First-principles data

Calculations on the reaction Co(EtCp)2* → Co(EtCp)* + (EtCp)* on Co(0001) with r2SCAN+rVV10//rev-vdW-DF2 (remark: this method puts whole depositions too far uphill) yield a ΔE_rxn (species adsorbed separately) of -1.42 eV.

With HSE06-D3(BJ)//r2SCAN+rVV10 with a CCSD(T) cluster correction, we obtain for the etch step (*Si)2(*SiH)Si(NH2) + HCl(g) → (*Si)2(*SiH)SiCl + NH3(g) (HCl replacing NH2) on (100)-oriented silicon (2×1 surface, 1 NH2 + 1 H on each dimer, all NH2 on one side of the dimer row) (1.18 nm² cell) (remark: not checked against measurements) a reaction energy from separated reactants to separated products of -0.68 eV, a relative energy of the adsorbed product state (separated reactants = 0) of -0.93 eV and an E_des of the gaseous product of 0.25 eV.

With RPBE//rev-vdW-DF2, we obtain for BHOC(CH3)(CHC(CH3)(O))* → BOC(CH3)(CHC(CH3)(O))* + H* on Ir(100) (remark: not checked against measurements) a ΔE_rxn (species adsorbed separately) of -1.06 eV.

With rev-vdW-DF2, we obtain for Ta(CH3)3(NH3)Cl2* → Ta(CH3)3(NH2)Cl2* + H* on the N-terminated ε-TaN(10-11) surface (remark: this method puts whole depositions too far uphill; a bond is so stretched that an adsorbate may be little more than its pieces; a pose with a barely broken bond is lower) a ΔE_rxn (species adsorbed separately) of -0.49 eV.